DFT results

r2SCAN+rVV10 gives dittmarite-type KMgPO4·H2O a formation enthalpy of -2.3 eV/atom.
r²SCAN predicts that monoclinic As2 B1 K3 [C2/c] has an atomic volume of 31 Å3/atom.